First-principles data

Task: estimate the DFT-PBEsol result for Br diffusion along the Σ5 (310)[001] symmetric tilt grain boundary in fcc Rh (remark: the same calculation in r2SCAN missed its lab check).
Answer: E_seg relative to the most stable bulk Rh site (negative = bound) -1.45 eV

Q: What does RPBE give for Cu migration along the Ti-terminated Rh(111)/TiN(111) coincidence interface (matched at 16:13 surface cells, rotated by 13.9°, TiN strained by -0.4% and -0.4%) (remark: the same calculation in r2SCAN missed its lab check; an idealized interface; metastable, as the host can rebuild around the defect)?
A: The E_seg relative to the most stable bulk Rh site (negative = bound) is -0.18 eV.